harmonic transition-state theory on optB88-vdW//rev-vdW-DF2 run on reaction IrO(EtCp)* → Ir(EtCp)* + O* on Ir(100) (remark: the same calculation in rev-vdW-DF2 missed its lab check on barriers) finished: log10 of the backward rate constant in s⁻¹ (300 °C, per site at unit coverages) = 3.0
harmonic transition-state theory on rev-vdW-DF2 run on formation of 2 H* from surface-bound H₂ on the (101̄5) facet of Ru with an adlayer of 2.4 acetylacetonate ligands per nm², 1.69 nm² cell, acac: acetylacetonate (remark: this method missed its lab check on clean surfaces' barriers) finished: log10 of the backward rate constant in s⁻¹ (300 °C, per site at unit coverages) = 8.0, log10 of the reaction probability per collision from the gas (300 °C, if the layer doesn't block it) = 0.0
harmonic transition-state theory on optB88-vdW//rev-vdW-DF2 run on the reaction Si3H8* → SiH3SiHSiH3* + H* on Ni/Si-terminated NiSi(111) precovered with 1.9 acac per nm², 1.54 nm² cell, acac: acetylacetonate (remark: the same calculation in rev-vdW-DF2 missed its lab check on clean surfaces' barriers) finished: log10 of the backward rate constant in s⁻¹ (300 °C, per site at unit coverages) = 4.1
harmonic transition-state theory on r2SCAN+rVV10//rev-vdW-DF2 run on the reaction Co(tmeda)Cl2* + Si* → Co(tmeda)Cl* + SiCl* on Co(0001), tmeda: tetramethylethylenediamine (remark: the same calculation in rev-vdW-DF2 missed its lab check on barriers; a pose with a barely broken bond is lower; close to its periodic image, so may depend on the cell's size; only an estimate, as no saddle converged; further bonds break past the saddle) finished: log10 of the backward rate constant in s⁻¹ (300 °C, per site at unit coverages) = 9.9
harmonic transition-state theory on RPBE//rev-vdW-DF2 run on the reaction MoO(OH)Cl2* → MoO2Cl2* + H* on Si-terminated Mo5Si3(110) finished: log10 of the backward rate constant in s⁻¹ (300 °C, per site at unit coverages) = 6.0
harmonic transition-state theory on r2SCAN+rVV10//rev-vdW-DF2 run on the reaction AlH(CH3)2* → Al(CH3)2* + H* on Al/Sc-terminated Al3Sc(111) precovered with 8.6 Cl per nm², 1.16 nm² cell (remark: the same calculation in rev-vdW-DF2 missed its lab check on clean surfaces' barriers; the layer rearranges into a higher form than its reference, and a lower one may exist; the saddle has no imaginary mode on a rigid slab) finished: log10 of the backward rate constant in s⁻¹ (300 °C, per site at unit coverages) = 9.4
harmonic transition-state theory on optB88-vdW//rev-vdW-DF2 run on surface reaction SiBrCl(ads) → SiCl(ads) + Br(ads) on ScSi(010) with mixed Sc/Si termination (c < a < b) (remark: the same calculation in rev-vdW-DF2 missed its lab check on barriers; a bond is so stretched that an adsorbate may be little more than its pieces; the saddle is mainly another motion than the bond's breaking) finished: log10 of the backward rate constant in s⁻¹ (300 °C, per site at unit coverages) = 1.4
harmonic transition-state theory on rev-vdW-DF2 run on the reaction Al(CH3CH(CH2)CH3)2* → Al(CH3CH(CH2)CH3)* + CH3CH(CH2)CH3* on Al-terminated D023-ZrAl3(110) (remark: this method missed its lab check on barriers; no saddle, as the path falls straight to the products) finished: log10 of the backward rate constant in s⁻¹ (300 °C, per site at unit coverages) = 11.6